formula & symmetry & case & theory & remark & result \\
\hline
an isolated pair of neutral Nb and Rh atoms & - & lowest electronic state found, spin-unrestricted & scalar-relativistic r2SCAN & - & excess of α over β electrons at an interatomic distance of 0.3 Å 2; excess of α over β electrons at an interatomic distance of 0.35 Å 2; excess of α over β electrons at an interatomic distance of 0.4 Å 2; excess of α over β electrons at an interatomic distance of 0.5 Å 4; excess of α over β electrons at an interatomic distance of 0.6 Å 4; excess of α over β electrons at an interatomic distance of 0.8 Å 2 \\
bare (110) face of tungsten & - & reaction HfCp(NMe2)3 → C11H22HfN3* + H* (by C-H scission; HfCp(NMe2)3 = (cyclopentadienyl)tris(dimethylamido)hafnium) at a full inhibitor layer of trichloro(propyl)silane (bound by Si(nPr)Cl3 → SiC3H7* + 3 Cl*; 1.3 per nm²), less one molecule per cell,, surface cell area 1.48 nm² & optB88-vdW//r2SCAN+rVV10 & not checked against measurements; an unconfirmed saddle; the inhibitors move aside, over an unknown barrier & E$_{TS}$ relative to the separated reactants -2.36 eV; activation barrier relative to the adsorbed state 0.35 eV; increase in TS energy caused by the inhibitor, relative to the uninhibited surface, each at its best site 0.16 eV \\
single gas-phase pair of neutral In and Sn atoms & - & b = 0 trajectory on the lowest electronic state found, as a function of relative translational energy & scalar-relativistic Hartree-Fock & not checked against measurements & minimum approach distance at an energy of 1000 eV 0.727 Å; minimum approach distance at an energy of 3000 eV 0.525 Å \\
TaC & Fm-3m, #225 & vacancy-assisted Ag migration, substitutional on the C site, paired with V_C & DFT-r2SCAN & not checked against measurements; activation energies built on it missed their lab check & activation energy for migration in three dimensions 3.30 eV; energy of the highest solute–vacancy exchange transition state above the lowest-energy solute–vacancy pair 3.03 eV \\
vacancy-compensated Pr-doped Pca2₁ HfO$_2$, Pr on 12.5% of cation sites and vacancies on 3.12% of O sites & - & fully relaxed, one Hf$_{28}$Pr$_4$O$_{62}$ special quasirandom structure (SQS), single-domain, x_1 along the long axis and x_3 along P, with P referenced to fluorite & r2SCAN+rVV10 & not checked against measurements; the polar phase is strongly distorted & second-order elastic constant C11 315 GPa; second-order elastic constant C22 399 GPa; second-order elastic constant C33 388 GPa; second-order elastic constant C23 139 GPa; second-order elastic constant C13 98 GPa; second-order elastic constant C12 131 GPa \\
WO$_3$ (amorphous, OH: 4.1 nm⁻², W native oxide model) vs SiO$_2$ (amorphous, OH: 4.1 nm⁻²) & - & initial uptake of (ethylcyclopentadienyl)(pyrrolyl)ruthenium with no inhibitor, at 10 Pa precursor & transition-state theory on HSE06-D3(BJ)//r2SCAN+rVV10 (no better than guessing on published processes) & r2SCAN+rVV10 missed its lab check on sticking probabilities; first steps on ideal surfaces, not a film's selectivity; one patch of a glass that a learned potential made; the limits are for a further step that takes 1 s or no time; the slab has a lower form; this approach missed its lab check on selectivity; uptake on SiO2 is rough & lower bound on log10 of the oxidized W:SiO$_2$ uptake-rate ratio at 150 °C 0.0; lower bound on log10 of the oxidized W:SiO$_2$ uptake-rate ratio at 250 °C 0.0; log10(r$_{ox}$-W/r_SiO$_2$) upper bound (150 °C) 6.2; log10(r$_{ox}$-W/r_SiO$_2$) upper bound (250 °C) 5.1 \\
Pd$_2$Si & P-62m, #189 & substrate-free layer, 0.19 nm thick, parallel to the (0001) plane, 1 atomic layer, both faces Pd/Si-terminated and cut 1.75 Å above the next Pd/Si layer, 300 K, current along [11-20] & PBEsol on rescaled r2SCAN geometries & not checked against measurements & ballistic conductance per unit width 3.02 G₀/nm; ballistic conductance per unit cross-sectional area 1.21 ×10¹⁵ S/m²; ballistic conductance per unit area relative to bulk 3.44; bulk-normalized conductivity (CRTA, same τ as bulk) 3.85 \\
face-centred cubic Ir(111) / Cl / face-centred cubic Ir(111) stack with Cl at 12.1 × 10¹⁴ cm⁻² & - & layers listed bottom-up, with close-packed rows aligned and the two leads in twin orientation & DFT-PBEsol & the same calculation in r2SCAN missed its lab check; an idealized interface; a small or negative work is unsure & W$_{sep}$ at the weakest cut 0.03 J m-2 \\